r²SCAN+rVV10 predicts that a top Sc atom (originally bonded to 5 F) carrying 2 THF on ScF3(100) at its fivefold site (1.62 nm² cell) (remark: a state may be metastable; includes a rearrangement of the surface) has a Bader charge of the Sc atom of 2.25 e, a combined Bader charge of the ligands of 0.15 e, an outward displacement of the Sc atom of 0.17 Å, a shortest surface bond of the Sc atom of 1.96 Å and a remaining back-bond count of the Sc atom to the surface of 4.